Calculated properties

DFT-PBEsol predicts that Ti at the Σ9 (114)[1-10] symmetric tilt grain boundary in fcc Ir (0.8 solute atoms per nm²) (remark: the same calculation in r2SCAN missed its lab check; a lower structure may exist) has an impurity segregation energy at its preferred segregation site, relative to its preferred site in bulk iridium (negative if bound) of -0.44 eV.